DFT results

radium silver sulfide RaAg2S2 (I41/amd, no. 141) | r2SCAN+rVV10 | formation enthalpy -0.99 eV per atom
lithium aluminum fluoride LiAlF4 (Cccm, no. 66) | HSE06 | formation enthalpy -3.53 eV per atom
KGdGeS4 (P21, no. 4) | r2SCAN | formation enthalpy -1.45 eV per atom
CsAgCoTe2 (Cccm) | r2SCAN+rVV10 | formation enthalpy -0.50 eV per atom
PtBrCl (Cm, no. 8) | HSE06+D3 | formation enthalpy -0.36 eV per atom
Th-Mg-Co compound ThMgCo4 (F-43m, no. 216) | r2SCAN | formation enthalpy 0.00 eV per atom
Ti-Mn compound Ti3Mn2 (I4/mmm, no. 139) | r2SCAN | formation enthalpy -0.08 eV per atom
Nb2OsB2 (P4/mbm) | PBE | formation enthalpy -0.61 eV per atom